Simulation summary

Crystal, Case, Method, Remark, E_ea relative to the bulk conduction-band edge (mean of both sides) [eV]
M-phase (P21/c) ZrO2 (001) film with 6 layers of metal ions and vacuum on both sides, "ε_xx = ε_yy = +1.5%, clean slab", HSE06 on r²SCAN+rVV10 geometries, not checked against measurements; the k-mesh can miss a band edge, 3.02